Calculated properties

Q: What does r2SCAN+rVV10 give for non-crystalline silicon aluminum oxynitride (Si0.66Al0.34O1.544N0.191) (remark: a learned potential made the glass)?
A: The density ρ is 2.56 g/cm3.

Q: What does r2SCAN+rVV10 give for non-crystalline Ge0.34Sb0.34Se0.32 (remark: a learned potential made the glass)?
A: The density ρ is 5.386 g/cm3, the Young's modulus of elasticity is 36.603 GPa, the mean coordination number is 3.090, the mean bond distance is 2.620 Å and the ΔEf is -0.019 eV/atom.

Q: What does r2SCAN+rVV10 give for non-crystalline Hf0.57Si0.35Sr0.08O1.92 (remark: a learned potential made the glass)?
A: The density ρ is 6.46 g/cm3.

Task: estimate the r2SCAN+rVV10 result for non-crystalline Hf0.54Mg0.34Si0.12O1.66 (remark: a learned potential made the glass).
Answer: density ρ 6.934 g/cm3, Young's modulus of elasticity 127.490 GPa, average number of nearest neighbors per cation 5.522, mean bond distance 2.037 Å and ΔEf -3.421 eV/atom